Q: What does rev-vdW-DF2 give for splitting of chemisorbed WOCl3 into adsorbed WOCl2 and a chlorine adatom on Si-terminated WSi2(112) with the tetragonal structure?
A: The r(W···Cl) of the scissile bond in the transition structure is 2.89 Å, the imaginary frequency of the transition state (magnitude, rigid slab) is 7 cm^-1, the net atomic Bader charges summed over the adsorbate in the transition state is -2.00 e and the ZPE correction to Ea,fwd is -0.02 eV.

Q: What does rev-vdW-DF2 give for the conversion of adsorbed WO2Cl2 and adsorbed aluminum into adsorbed WO2Cl and adsorbed AlCl on W(110) (remark: the barrier may be too low, as DFT didn't follow the whole path)?
A: The r(W···Cl) of the scissile bond in the transition structure is 4.16 Å, the Cl–Al distance in the transition state, forming bond is 2.50 Å, the imaginary frequency of the transition state (magnitude, rigid slab) is 73 cm^-1, the net atomic Bader charges summed over the adsorbate in the transition state is -1.17 e and the ZPE correction to Ea,fwd is -0.01 eV.